As_Si (site 2 of 2) in tetragonal Ti4Pt4GeSi3 [I-42m, No. 121] (1 of 6 replaced) was studied in GGA-PBEsol, where its substitution energy equals 1.05 eV.
Y_La in hexagonal LaNi2Al3 [P6/mmm, No. 191] (1 of 9 replaced) was studied in DFT-LDA (remark: doubtful: it includes the strain energy of another functional's geometry), where its substitution energy equals -0.34 eV.
Pd_Au (next to 8 Au and 4 Cu) in tetragonal Au4Cu [I4/mmm, No. 139] (1 of 20 replaced) was studied in GGA-PBEsol, where its substitution energy equals -0.36 eV.
Within r2SCAN+SOC, Cd_Au in orthorhombic LaYAuSi3 [Fmmm, No. 69] (1 of 4 replaced) (remark: doubtful: it includes the strain energy of another functional's geometry) is found to have a substitution energy of 1.87 eV.
C substituting for N in Y2InN [R-3m] (1 in 7) was studied in r²SCAN, where its substitution energy equals 2.35 eV.
Within r2SCAN+rVV10, Hf_Ti (site 2 of 2) in Th2S3-type titanium sesquioxide (1 of 16 replaced) is found to have a substitution energy of -0.33 eV.
Pd_Ni (next to 3 Cr and 9 Ni) in hexagonal CrNi5 [P-62m, No. 189] (1 of 30 replaced) was studied in GGA-PBEsol, where its substitution energy equals 0.37 eV.
Sr substituting for Ba in BaMg2 [P63/mmc] (1 in 12) was studied in PET-OMat-S (machine-learned potential), where its substitution energy equals -0.02 eV.
Within r²SCAN, F_O (3-fold site) in rhombohedral SrMgS2O8 [R-3, No. 148] (1 of 24 replaced) is found to have a substitution energy of 1.18 eV.
Within HSE, Pt_Si (6-fold site) in hexagonal BaSi4O9 [P-6c2, No. 188] (1 of 8 replaced) is found to have a substitution energy of 7.11 eV.
Mo_Cr in tetragonal NbCrPt6 [P4/mmm, No. 123] (1 of 4 replaced) was studied in GGA-PBEsol, where its substitution energy equals 0.47 eV.
Hf substituting for Zr in ZrPd3Ge2 [Pmc21] (1 in 4) was studied in optB88-vdW (remark: doubtful: it includes the strain energy of another functional's geometry), where its substitution energy equals 0.15 eV.
Cr_Al (4-fold site) in mullite-type Bi2Al4O9 (1 of 8 replaced) was studied in r²SCAN, where its substitution energy equals 3.78 eV.
Within GGA-PBEsol, Co substituting for Fe (next to 1 B, 4 Fe, 1 Nb and 4 Ta) in TaNbFe2B2 [Amm2] (1 in 10) is found to have a substitution energy of 0.10 eV.
Na_Cs in cubic potassium cesium antimonide (1 of 8 replaced) was studied in LAK (remark: doubtful: it includes the strain energy of another functional's geometry), where its substitution energy equals 0.62 eV.
Within HSE, P_N in tetragonal LaNiN [P4_2/mmc, No. 131] (1 of 8 replaced) is found to have a substitution energy of 0.87 eV.
In substituting for Mg in MgSn2 [P-62m] (1 in 12) was studied in GGA-PBEsol (remark: doubtful), where its substitution energy equals 0.08 eV.
Within PET-OMat-S (machine-learned potential), Hf_Sc (site 2 of 2) in tetragonal MgSc4Ag5 [P4/mmm, No. 123] (1 of 16 replaced) is found to have a substitution energy of 0.84 eV.
Within r²SCAN, Ni_Pt in rhombohedral PtPd3Al3Si [R3, No. 146] (1 of 4 replaced) is found to have a substitution energy of 0.95 eV.
Within r2SCAN+rVV10, Mn_V (next to 3 Ge and 7 Si) in orthorhombic V2Mo2Ge3Si5 [Amm2, No. 38] (1 of 6 replaced) is found to have a substitution energy of 0.89 eV.
Bi_Sr in tetragonal BaSr2AlO4F [I4/mcm, No. 140] (1 of 8 replaced) was studied in DFT-LDA (remark: doubtful: it includes the strain energy of another functional's geometry), where its substitution energy equals 6.25 eV.
Within HSE, Br_P in trigonal molybdenum phosphide (MoP) [P3m1, No. 156] (1 of 18 replaced) is found to have a substitution energy of 4.16 eV.
H_N (next to 2 W and 3 Zr) in hexagonal ZrWN2 [P-6m2, No. 187] (1 of 16 replaced) was studied in optB88-vdW (remark: doubtful: it includes the strain energy of another functional's geometry), where its substitution energy equals 1.81 eV.
Within r2SCAN+D3(BJ), Se_S (site 3 of 8) in rhombohedral NbWS4 [R3m, No. 160] (1 of 24 replaced) is found to have a substitution energy of 0.55 eV.
Within HSE, Au substituting for Pd (next to 3 Ca and 6 In) in CaPdIn [P31m] (1 in 9) is found to have a substitution energy of 0.51 eV.
Within r2SCAN+SOC, Na_Ag in orthorhombic silver(I) nitrate (AgNO3) [P2_12_12, No. 18] (1 of 8 replaced) is found to have a substitution energy of -3.48 eV.
Within BEEF-vdW, As_Hg in β-mercuric sulfide (1 of 27 replaced) is found to have a substitution energy of 0.77 eV.
Within GGA-PBEsol, Ga_Pb in tetragonal Pb2CdS2Se [I4/mmm, No. 139] (1 of 10 replaced) is found to have a substitution energy of 0.69 eV.
Li substituting for Si in Zr2Si [I4/mcm] (1 in 8) was studied in GGA-PBEsol, where its substitution energy equals 3.58 eV.
Within GGA-PBEsol, Rb substituting for Cs in Cs2Sb2Al2O7 [P-3m1] (1 in 6) is found to have a substitution energy of 0.05 eV.
Within r²SCAN, I_S (next to 1 Mo and 2 W) in orthorhombic WMoS2Se2 [Pmm2, No. 25] (1 of 8 replaced) (remark: doubtful: it includes the strain energy of another functional's geometry) is found to have a substitution energy of 2.32 eV.
Within PET-OMat-S+D3(BJ) (machine-learned potential), Ge_In in tetragonal Li2InAlSe4 [I-42m, No. 121] (1 of 4 replaced) is found to have a substitution energy of 1.28 eV.